Simulation summary

When TaWRu6 [P4/mmm] is calculated with DFT-r2SCAN, the 300 K lattice-scattering resistivity in the basal plane is 12.84 micro-ohm cm, the ρ_ph(300 K) along c is 15.13 micro-ohm cm, the EPC constant λ is 0.716 and the electronic mean free path at room temperature is 5.854 nm.

When In2AgNiPd [P3m1, No. 156] (at 12 GPa) is calculated with DFT-r2SCAN, the 300 K lattice-scattering resistivity in the basal plane is 7.597 micro-ohm cm, the ρ_ph(300 K) along c is 12.55 micro-ohm cm, the EPC constant λ is 0.363 and the electronic mean free path at room temperature is 11.04 nm.

We ran DFT-r2SCAN on Pt6YB2 [P6/mmm, No. 191] (on the lattice of CaPt6B2) and found that its 300 K lattice-scattering resistivity in the basal plane is 9.204 micro-ohm cm, its ρ_ph(300 K) along c is 6.926 micro-ohm cm, its EPC constant λ is 0.231 and its electronic mean free path at room temperature is 17.28 nm.

When Ti4AuAsC2 [P-6m2] (on the lattice of Ti4AuAsN2) is calculated with DFT-PBEsol, the 300 K lattice-scattering resistivity in the basal plane is 53.92 micro-ohm cm, the ρ_ph(300 K) along c is 65.06 micro-ohm cm, the EPC constant λ is 0.754 and the electronic mean free path at room temperature is 3.067 nm.

We ran DFT-PBEsol on GaV2N [P63/mmc, No. 194] and found that its 300 K lattice-scattering resistivity in the basal plane is 20.82 micro-ohm cm, its ρ_ph(300 K) along c is 61.73 micro-ohm cm, its EPC constant λ is 0.514 and its electronic mean free path at room temperature is 3.825 nm.

We ran DFT-PBEsol on AgZr4 [I4/mmm, No. 139] and found that its 300 K lattice-scattering resistivity in the basal plane is 51.04 micro-ohm cm, its ρ_ph(300 K) along c is 62.72 micro-ohm cm, its EPC constant λ is 0.607 and its electronic mean free path at room temperature is 3.662 nm.

When PdAgSrGe2 [I-4m2, No. 119] is calculated with DFT-r2SCAN, the 300 K lattice-scattering resistivity in the basal plane is 26.35 micro-ohm cm, the ρ_ph(300 K) along c is 12.94 micro-ohm cm, the EPC constant λ is 0.485 and the electronic mean free path at room temperature is 7.037 nm.

When SnPd5Ge [P4/mmm, No. 123] is calculated with DFT-r2SCAN, the 300 K lattice-scattering resistivity in the basal plane is 12.84 micro-ohm cm, the ρ_ph(300 K) along c is 11.22 micro-ohm cm, the EPC constant λ is 0.129 and the electronic mean free path at room temperature is 24.27 nm.

We ran DFT-r2SCAN on ZrTaCN [P63mc, No. 186] and found that its 300 K lattice-scattering resistivity in the basal plane is 25.96 micro-ohm cm, its ρ_ph(300 K) along c is 80.35 micro-ohm cm, its EPC constant λ is 0.587 and its electronic mean free path at room temperature is 6.197 nm.

We ran DFT-r2SCAN on IrLa [P63/mmc, No. 194] and found that its 300 K lattice-scattering resistivity in the basal plane is 20.99 micro-ohm cm, its ρ_ph(300 K) along c is 19.90 micro-ohm cm, its EPC constant λ is 0.181 and its electronic mean free path at room temperature is 14.56 nm.

When zirconium nickel stannide [P63mc, No. 186] is calculated with DFT-PBEsol (remark: doubtful), the 300 K lattice-scattering resistivity in the basal plane is 32.44 micro-ohm cm, the ρ_ph(300 K) along c is 78.56 micro-ohm cm, the EPC constant λ is 0.105 and the electronic mean free path at room temperature is 27.81 nm.

When Al3CuRh2W2 [P4mm, No. 99] (on the lattice of W2Ag2CuAl3) is calculated with DFT-r2SCAN, the 300 K lattice-scattering resistivity in the basal plane is 45.22 micro-ohm cm, the ρ_ph(300 K) along c is 135.8 micro-ohm cm, the EPC constant λ is 0.410 and the electronic mean free path at room temperature is 3.781 nm.